Relaxed structures from a DFT study of AlH2(dmap) adsorbed on Al-terminated Ni2Al3(10-11)

They can include metastable forms and reference structures, such as a clean host or a free molecule. Learned potentials proposed many of the starting structures, and made any amorphous part.

A slab (Al61C5H14NNi30O), relaxed in rev-vdW-DF2 with the first 50 atoms held:
112
Lattice="11.7163 0 0 -5.5533 10.3166 0 0 0 27.5" pbc="T T F"
Al 5.361 1.13 6
Al 1.908 3.193 6
Al -1.546 5.256 6
Al 6.716 7.32 6
Al 3.262 9.383 6
Al 2.685 0.572 6.108
Al 8.154 1.882 6.054
Al -0.769 2.635 6.108
Al 4.7 3.946 6.054
Al 7.493 4.698 6.108
Al 1.246 6.009 6.054
Al 4.039 6.762 6.108
Al -2.208 8.072 6.054
Al 0.585 8.825 6.108
Al 6.055 10.136 6.054
Ni 9.837 0.777 7.418
Ni 6.383 2.841 7.418
Ni 2.929 4.904 7.418
Ni -0.524 6.967 7.418
Ni -3.978 9.031 7.418
Ni 7.162 0.221 7.528
Ni 3.708 2.284 7.528
Ni 0.254 4.348 7.528
Ni -3.2 6.411 7.528
Ni 5.063 8.474 7.528
Al 2.598 0.427 8.839
Al -0.856 2.49 8.839
Al 7.407 4.553 8.839
Al 3.953 6.617 8.839
Al 0.499 8.68 8.839
Al 5.391 1.179 8.892
Al 8.184 1.932 8.946
Al 1.937 3.243 8.892
Al 4.73 3.995 8.946
Al -1.517 5.306 8.892
Al 1.276 6.059 8.946
Al 6.746 7.369 8.892
Al -2.178 8.122 8.946
Al 3.292 9.433 8.892
Al 6.085 10.185 8.946
Ni 7.074 0.074 10.257
Ni 3.62 2.138 10.257
Ni 0.166 4.201 10.257
Ni -3.287 6.264 10.257
Ni 4.975 8.328 10.257
Ni 0.945 1.582 10.366
Ni 9.207 3.645 10.366
Ni 5.753 5.708 10.366
Ni 2.299 7.771 10.366
Ni -1.155 9.835 10.366
Al 8.101 1.796 11.636
Al 4.654 3.862 11.634
Al 1.194 5.922 11.639
Al 2.599 0.422 11.723
Al -0.828 2.525 11.721
Al 7.416 4.579 11.71
Al -1.487 5.352 11.741
Al 3.973 6.638 11.707
Al -2.273 7.989 11.683
Al 0.505 8.713 11.71
Al 3.311 9.477 11.748
Al 6.009 10.041 11.668
Al 5.421 1.22 11.765
Al 1.962 3.29 11.753
Al 6.775 7.415 11.795
Ni 9.101 3.468 13.147
Ni 2.201 7.603 13.139
Ni 9.865 0.86 13.217
Ni 0.838 1.395 13.189
Ni 5.623 5.492 13.2
Ni -0.465 7.04 13.24
Ni -1.267 9.653 13.213
Ni 6.444 2.935 13.276
Ni 2.98 5 13.257
Ni -3.906 9.128 13.438
Al 8.044 1.668 14.435
Al 1.773 3.26 14.435
Al 4.459 3.56 14.382
Al -1.487 5.175 14.415
Al 1.131 5.833 14.435
Al 3.207 9.382 14.441
Al 2.802 0.799 14.482
Al 5.453 1.065 14.456
Al -0.79 2.623 14.507
Al 7.581 4.797 14.46
Al 4.068 6.856 14.462
Al 6.666 7.259 14.473
Al -2.264 7.742 14.538
Al 0.617 8.838 14.472
Al 5.807 9.935 14.497
Al -3.947 9.289 16.088
H 2.447 0.461 16.211
H 6.208 10.142 16.175
O -2.411 8.232 16.359
H -0.421 6.541 17.194
H -2.873 6.545 17.466
C -2.317 7.498 17.587
H 6.654 6.943 17.761
H 5.438 8.237 17.801
C -0.873 7.203 17.947
H -0.288 8.135 17.988
N -4.291 8.895 18.114
C 6.361 7.87 18.271
H 11.618 0.161 18.434
C -2.986 8.393 18.629
H 1.616 0.591 18.671
H -2.339 9.269 18.794
C -4.692 10.127 18.834
H -0.817 6.697 18.923
H 6.187 7.673 19.343
H -3.127 7.87 19.591
H -4.792 9.923 19.913

A slab (Al61C5H14NNi30O), relaxed in rev-vdW-DF2 with the first 50 atoms held:
112
Lattice="11.7163 0 0 -5.5533 10.3166 0 0 0 27.5" pbc="T T F"
Al 5.361 1.13 6
Al 1.908 3.193 6
Al -1.546 5.256 6
Al 6.716 7.32 6
Al 3.262 9.383 6
Al 2.685 0.572 6.107
Al 8.154 1.882 6.054
Al -0.769 2.635 6.107
Al 4.7 3.946 6.054
Al 7.493 4.698 6.107
Al 1.246 6.009 6.054
Al 4.039 6.762 6.107
Al -2.208 8.072 6.054
Al 0.585 8.825 6.107
Al 6.055 10.136 6.054
Ni 9.837 0.777 7.418
Ni 6.383 2.841 7.418
Ni 2.929 4.904 7.418
Ni -0.524 6.967 7.418
Ni -3.978 9.031 7.418
Ni 7.162 0.221 7.528
Ni 3.708 2.284 7.528
Ni 0.254 4.348 7.528
Ni -3.2 6.411 7.528
Ni 5.063 8.474 7.528
Al 2.598 0.427 8.839
Al -0.856 2.49 8.839
Al 7.407 4.553 8.839
Al 3.953 6.617 8.839
Al 0.499 8.68 8.839
Al 5.391 1.179 8.892
Al 8.184 1.932 8.946
Al 1.937 3.243 8.892
Al 4.73 3.995 8.946
Al -1.517 5.306 8.892
Al 1.276 6.059 8.946
Al 6.746 7.369 8.892
Al -2.178 8.122 8.946
Al 3.292 9.433 8.892
Al 6.085 10.185 8.946
Ni 7.074 0.074 10.257
Ni 3.62 2.138 10.257
Ni 0.166 4.201 10.257
Ni -3.287 6.264 10.257
Ni 4.975 8.328 10.257
Ni 0.945 1.582 10.366
Ni 9.207 3.645 10.366
Ni 5.753 5.708 10.366
Ni 2.299 7.771 10.366
Ni -1.155 9.835 10.366
Al 8.101 1.799 11.634
Al 4.645 3.866 11.634
Al -2.256 7.988 11.648
Al 6.002 10.044 11.625
Al 2.606 0.447 11.707
Al -0.837 2.52 11.721
Al 7.421 4.571 11.71
Al -1.492 5.371 11.749
Al 1.192 5.91 11.685
Al 3.962 6.623 11.694
Al 0.498 8.69 11.708
Al 5.413 1.217 11.769
Al 1.973 3.279 11.781
Al 6.767 7.406 11.773
Al 3.31 9.466 11.757
Ni 9.862 0.823 13.21
Ni 0.809 1.384 13.178
Ni 6.405 2.927 13.249
Ni 9.114 3.454 13.216
Ni 5.66 5.518 13.171
Ni 2.207 7.623 13.169
Ni -1.277 9.676 13.178
Ni 2.962 5.015 13.273
Ni -0.446 7.028 13.303
Ni -3.913 9.097 13.26
Al 7.956 1.596 14.39
Al 4.502 3.694 14.409
Al 4.138 6.859 14.422
Al -2.321 7.826 14.43
Al 5.874 9.803 14.377
Al 2.683 0.661 14.467
Al 5.299 1.141 14.476
Al -0.833 2.481 14.543
Al 1.81 3.217 14.47
Al 7.526 4.72 14.472
Al -1.527 5.223 14.477
Al 6.77 7.259 14.488
Al 0.609 8.932 14.451
Al 3.238 9.373 14.472
Al 1.255 5.991 14.624
H -0.879 2.596 16.284
Al 0.109 4.154 16.321
H -1.399 4.981 16.316
O 1.066 5.81 16.515
H 2.994 7.634 17.164
H 2.877 5.151 17.298
C 2.001 5.764 17.602
H 2.481 2.923 17.775
H 1.126 1.788 17.921
C 2.461 7.154 17.998
N 0.613 3.811 18.282
H 1.597 7.784 18.262
C 1.583 2.686 18.358
H -1.018 2.549 18.736
C 1.241 5.087 18.744
H 3.15 7.103 18.856
H -1.325 4.288 18.99
H 0.426 5.762 19.05
C -0.582 3.488 19.1
H 1.85 2.497 19.413
H 1.889 4.894 19.616
H -0.302 3.38 20.161

A slab (Al61C5H14NNi30O), relaxed in rev-vdW-DF2 with the first 50 atoms held:
112
Lattice="11.7163 0 0 -5.5533 10.3166 0 0 0 27.5" pbc="T T F"
Al 5.361 1.13 6
Al 1.908 3.193 6
Al -1.546 5.256 6
Al 6.716 7.32 6
Al 3.262 9.383 6
Al 2.685 0.572 6.107
Al 8.154 1.882 6.054
Al -0.769 2.635 6.107
Al 4.7 3.946 6.054
Al 7.493 4.698 6.107
Al 1.246 6.009 6.054
Al 4.039 6.762 6.107
Al -2.208 8.072 6.054
Al 0.585 8.825 6.107
Al 6.055 10.136 6.054
Ni 9.837 0.777 7.418
Ni 6.383 2.841 7.418
Ni 2.929 4.904 7.418
Ni -0.524 6.967 7.418
Ni -3.978 9.031 7.418
Ni 7.162 0.221 7.528
Ni 3.708 2.284 7.528
Ni 0.254 4.348 7.528
Ni -3.2 6.411 7.528
Ni 5.063 8.474 7.528
Al 2.598 0.427 8.839
Al -0.856 2.49 8.839
Al 7.407 4.553 8.839
Al 3.953 6.617 8.839
Al 0.499 8.68 8.839
Al 5.391 1.179 8.892
Al 8.184 1.932 8.946
Al 1.937 3.243 8.892
Al 4.73 3.995 8.946
Al -1.517 5.306 8.892
Al 1.276 6.059 8.946
Al 6.746 7.369 8.892
Al -2.178 8.122 8.946
Al 3.292 9.433 8.892
Al 6.085 10.185 8.946
Ni 7.074 0.074 10.257
Ni 3.62 2.138 10.257
Ni 0.166 4.201 10.257
Ni -3.287 6.264 10.257
Ni 4.975 8.328 10.257
Ni 0.945 1.582 10.366
Ni 9.207 3.645 10.366
Ni 5.753 5.708 10.366
Ni 2.299 7.771 10.366
Ni -1.155 9.835 10.366
Al 8.103 1.799 11.635
Al 4.65 3.859 11.634
Al 6.002 10.048 11.64
Al 2.622 0.449 11.708
Al -0.845 2.518 11.71
Al 1.968 3.282 11.747
Al 7.423 4.573 11.708
Al 1.181 5.923 11.67
Al 3.968 6.654 11.717
Al 6.771 7.417 11.742
Al -2.247 7.974 11.677
Al 0.497 8.682 11.725
Al 5.412 1.227 11.764
Al -1.492 5.349 11.804
Al 3.321 9.475 11.754
Ni 0.841 1.412 13.143
Ni 5.648 5.529 13.149
Ni 9.081 3.428 13.194
Ni 2.991 4.971 13.219
Ni 2.185 7.591 13.189
Ni -3.944 9.122 13.237
Ni -1.26 9.655 13.201
Ni 9.897 0.862 13.26
Ni 6.439 2.937 13.275
Ni -0.473 7.067 13.421
Al 7.938 1.506 14.389
Al 1.915 3.155 14.438
Al 4.556 3.731 14.427
Al 6.633 7.327 14.417
Al 3.365 9.305 14.438
Al 5.95 9.94 14.443
Al 2.688 0.618 14.468
Al 5.276 1.167 14.455
Al -0.709 2.691 14.471
Al 7.542 4.816 14.458
Al -1.57 5.171 14.495
Al 1.202 5.717 14.508
Al 4.048 6.75 14.496
Al -2.453 7.883 14.515
Al 0.707 9.005 14.497
Al -0.359 7.069 16.1
H 1.182 6.181 16.188
H 0.555 8.526 16.208
O -1.997 7.977 16.346
H -3.791 7.32 17.122
C -2.815 7.7 17.488
H -3.615 9.691 17.64
H -0.584 4.436 17.694
H -2.514 5.593 17.803
N -0.667 6.516 18.075
C -2.15 6.533 18.246
H 0.941 5.156 18.266
C -3.072 8.975 18.277
C -0.149 5.163 18.394
H -2.146 9.463 18.61
H -0.307 8.528 18.664
H 1.093 7.439 18.787
C 0.009 7.516 18.939
H -3.697 8.758 19.157
H -2.406 6.542 19.321
H -0.404 4.894 19.432
H -0.23 7.327 19.999

A slab (Al61C5H14NNi30O), relaxed in rev-vdW-DF2 with the first 50 atoms held:
112
Lattice="11.7163 0 0 -5.5533 10.3166 0 0 0 27.5" pbc="T T F"
Al 5.361 1.13 6
Al 1.908 3.193 6
Al -1.546 5.256 6
Al 6.716 7.32 6
Al 3.262 9.383 6
Al 2.685 0.572 6.108
Al 8.154 1.882 6.054
Al -0.769 2.635 6.108
Al 4.7 3.946 6.054
Al 7.493 4.698 6.108
Al 1.246 6.009 6.054
Al 4.039 6.762 6.108
Al -2.208 8.072 6.054
Al 0.585 8.825 6.108
Al 6.055 10.136 6.054
Ni 9.837 0.777 7.418
Ni 6.383 2.841 7.418
Ni 2.929 4.904 7.418
Ni -0.524 6.967 7.418
Ni -3.978 9.031 7.418
Ni 7.162 0.221 7.528
Ni 3.708 2.284 7.528
Ni 0.254 4.348 7.528
Ni -3.2 6.411 7.528
Ni 5.063 8.474 7.528
Al 2.598 0.427 8.839
Al -0.856 2.49 8.839
Al 7.407 4.553 8.839
Al 3.953 6.617 8.839
Al 0.499 8.68 8.839
Al 5.391 1.179 8.892
Al 8.184 1.932 8.946
Al 1.937 3.243 8.892
Al 4.73 3.995 8.946
Al -1.517 5.306 8.892
Al 1.276 6.059 8.946
Al 6.746 7.369 8.892
Al -2.178 8.122 8.946
Al 3.292 9.433 8.892
Al 6.085 10.185 8.946
Ni 7.074 0.074 10.257
Ni 3.62 2.138 10.257
Ni 0.166 4.201 10.257
Ni -3.287 6.264 10.257
Ni 4.975 8.328 10.257
Ni 0.945 1.582 10.366
Ni 9.207 3.645 10.366
Ni 5.753 5.708 10.366
Ni 2.299 7.771 10.366
Ni -1.155 9.835 10.366
Al 8.1 1.797 11.635
Al 4.654 3.861 11.634
Al 1.195 5.923 11.64
Al 2.599 0.421 11.725
Al -0.828 2.526 11.719
Al 7.417 4.581 11.713
Al -1.484 5.355 11.732
Al 3.973 6.637 11.706
Al -2.276 7.989 11.689
Al 0.508 8.715 11.714
Al 3.312 9.479 11.745
Al 6.01 10.04 11.666
Al 5.422 1.22 11.765
Al 1.963 3.29 11.754
Al 6.771 7.412 11.808
Ni 9.1 3.468 13.141
Ni 2.203 7.603 13.139
Ni 9.865 0.865 13.211
Ni 0.838 1.397 13.185
Ni 5.624 5.493 13.2
Ni -0.464 7.041 13.242
Ni -1.262 9.659 13.205
Ni 6.441 2.935 13.275
Ni 2.981 5.002 13.258
Ni -3.903 9.119 13.444
Al 8.044 1.67 14.433
Al 1.775 3.259 14.436
Al 4.459 3.56 14.382
Al -1.504 5.186 14.395
Al 1.13 5.831 14.435
Al 3.205 9.386 14.435
Al 2.797 0.793 14.484
Al 5.451 1.063 14.457
Al -0.789 2.63 14.503
Al 7.573 4.782 14.47
Al 4.075 6.862 14.459
Al 6.68 7.246 14.501
Al 0.62 8.838 14.482
Al 5.802 9.936 14.487
Al -2.233 7.77 14.563
Al -3.977 9.28 16.085
H 2.422 0.459 16.195
H 6.204 10.171 16.168
O -2.415 8.28 16.366
H -0.206 6.933 17.288
H -1.635 5.873 17.413
H 5.761 7.572 17.737
C -2.048 7.979 17.716
C -1.147 6.766 17.832
H 7.899 6.832 18.09
N -4.325 8.868 18.109
H -1.517 8.866 18.116
H 5.311 9.254 18.11
C 5.997 8.438 18.372
H 0.851 0.584 18.547
C -3.373 7.774 18.451
H 2.554 0.099 18.725
H -0.906 6.578 18.89
C -4.036 10.097 18.889
H 5.875 8.175 19.437
H -3.236 7.711 19.545
H -4.201 9.91 19.964
